DFT results

1. C1 Zr1 in No. 225, boron trapped by the carbon vacancy: RPBE on rescaled r2SCAN geometries (remark: not checked against measurements) common logarithm of the vacancy content per matrix atom that puts half of the B in B–vacancy complexes at 100 °C -29.4, common logarithm of the vacancy content per matrix atom that puts half of the B in B–vacancy complexes at 400 °C -16.1, common logarithm of the vacancy content per matrix atom that puts half of the B in B–vacancy complexes at 800 °C -10.0
2. Al1 N1 Ti2 in No. 194, boron trapped by the aluminum vacancy: RPBE on rescaled r2SCAN geometries (remark: not checked against measurements) common logarithm of the vacancy content per matrix atom that puts half of the B in B–vacancy complexes at 100 °C -25.8, common logarithm of the vacancy content per matrix atom that puts half of the B in B–vacancy complexes at 400 °C -15.2, common logarithm of the vacancy content per matrix atom that puts half of the B in B–vacancy complexes at 800 °C -10.3
3. Al2 Pt1 in No. 225, boron trapped by the platinum vacancy: r2SCAN+rVV10 on rescaled r2SCAN geometries (remark: not checked against measurements; the lowest interstitial has a host atom off its site, which may take a high barrier to reach; in the undisturbed crystal it would dissolve less, bind to vacancies much more strongly and perhaps move faster) common logarithm of the vacancy content per matrix atom that puts half of the B in B–vacancy complexes at 100 °C -34.4, common logarithm of the vacancy content per matrix atom that puts half of the B in B–vacancy complexes at 400 °C -18.9, common logarithm of the vacancy content per matrix atom that puts half of the B in B–vacancy complexes at 800 °C -11.8